First-principles data

Cd$_{3}$B$_{2}$O$_{6}$ (space group P$\bar{1}$), neutral vacancy on the O sublattice (VO) (site 2 of 6), 44-atom host supercell, chemical potentials taken from the elemental phases | r²SCAN+D3(BJ)-ATM (remark: doubtful: it includes the strain energy of another functional's geometry) | defect formation enthalpy ΔH$_{f}$: 5.10 eV
ScIn$_{3}$Al$_{4}$N$_{8}$ (space group C2), neutral vacancy on the In sublattice (VIn) (site 1 of 2), 32-atom simulation cell | HSE06 hybrid DFT (remark: doubtful: the cell, or its vacuum, may be too small for this result) | mean radial displacement of the defect's first coordination shell (positive outward): 0.425 Å | maximum host-atom displacement Δr$_{max}$: 0.758 Å
Sr$_{4}$O$_{3}$F$_{2}$ (space group C2/m), (110) facet, 10.2 Å slab | EV93 | VBM depth below vacuum: 3.24 eV
Cd$_{3}$Hg$_{2}$Se$_{2}$Te$_{3}$ (space group Cm), In dopant on a Cd site (InCd) (next to 4 Te), 1 out of 9 | HSE06 hybrid DFT (remark: doubtful) | calculated largest energy gap near the Fermi level: 0.526 eV